Simulation summary

ScHfCo₂ (space group P4/mmm), ordered, space group P4/mmm, 67% unlike pairs by GGA-PBE -> density of states within about 0.4 eV of the Fermi energy 0.537 states/eV per atom, spin polarization ratio near the Fermi energy 25.73 %, largest on-site spin moment 0.837 Bohr magnetons, energy difference ΔE with respect to the Fm3̄m ordered configuration -3.500 meV atom⁻¹
Ga₅AlAs₆ (space group Cm), biaxially strained by -0.5% in the (001) plane by r2SCAN meta-GGA -> average electron effective mass 0.09 m_e
Ca₄PBiO (space group I4mm), constrained to the Ca₄AsBiO lattice by HSE06@PBE -> calculated Eg (direct) 2.096 eV
In4YSc3N8 (space group P3m1) by HSE06 hybrid DFT -> calculated Eg (direct) 1.929 eV